Relaxed structures from a DFT study of Ba on Mg's site in MgZn7Se8 (F-43m)

They can include metastable forms and reference structures, such as a clean host or a free molecule. Learned potentials proposed many of the starting structures, and made any amorphous part.

A periodic cell (BaMg3Se32Zn28, charge +1, net moment 1 μB), relaxed in DD-RSH-CAM:
64
Lattice="0 11.4043 0 -11.4043 0 0 0 0 11.4043" pbc="T T T"
Zn -8.439 3.069 0.047
Zn -0.029 5.695 0.003
Zn -2.825 8.627 0.002
Zn -5.744 11.402 0.004
Se -4.322 1.421 1.422
Se -1.5 4.309 1.419
Se -10.012 7.13 1.418
Se -4.246 7.251 1.444
Se -7.28 10.024 1.383
Se -1.382 10.04 1.366
Se -7.034 4.387 1.492
Se -9.642 1.978 1.962
Zn -2.909 5.757 2.846
Zn -5.769 8.598 2.808
Zn -0.062 8.595 2.81
Zn -2.825 11.402 2.78
Zn -5.679 2.873 2.872
Zn -8.558 5.747 2.854
Zn -8.486 0.036 3.036
Zn -0.201 3.01 3.013
Se -1.47 7.184 4.22
Se -4.246 9.96 4.156
Se -1.492 1.422 4.317
Se -9.929 4.317 4.315
Se -4.273 4.303 4.287
Se -7.122 7.149 4.259
Se -10.012 9.988 4.275
Se -7.074 1.5 4.351
Zn -2.909 8.557 5.648
Mg -5.577 0.009 5.668
Zn -2.912 2.858 5.742
Zn -5.719 5.706 5.701
Mg -0.082 5.724 5.677
Zn -8.562 8.551 5.661
Zn -0.029 11.402 5.711
Zn -8.57 2.85 5.753
Se -7.038 9.914 7.022
Se -7.134 4.272 7.136
Se -1.473 4.266 7.138
Se -9.935 7.087 7.084
Se -4.274 7.119 7.105
Se -1.5 9.984 7.095
Se -10.012 1.414 7.152
Se -4.284 1.464 7.208
Zn -8.444 11.355 8.345
Zn -0.197 8.392 8.395
Zn -2.91 5.663 8.548
Zn -5.684 8.534 8.534
Zn -2.889 0 8.581
Zn -5.783 2.82 8.585
Zn -0.09 2.851 8.553
Zn -8.574 5.656 8.554
Se -9.655 9.456 9.442
Se -4.284 4.198 9.941
Se -7.079 7.056 9.907
Se -7.272 1.387 10.02
Se -1.499 1.448 9.955
Se -10.013 4.253 9.991
Se -1.492 7.089 9.984
Se -4.324 9.983 9.984
Ba -10.507 0.126 11.295
Zn -2.888 2.823 11.402
Mg -5.576 5.742 11.393
Zn -8.491 8.374 11.369
